Calculations on the (001) surface of B27-TiB (9.1 Å thick) with revPBE yield a work function Φ of 3.2 eV.
With rev-vdW-DF2, we obtain for a (11-20) film of NiAl (~8 Å thick ({110} of the parent cubic lattice), outermost Al replaced by Sn) a work function Φ of 4.7 eV.
With rev-vdW-DF2, we obtain for the (10-10) surface of Na2Pt [P63/mmc] (16.9 Å thick) a work function Φ of 2.6 eV.
With WC, we obtain for a (0001) film of Ag (film thickness ~7 Å) a work function Φ of 4.7 eV.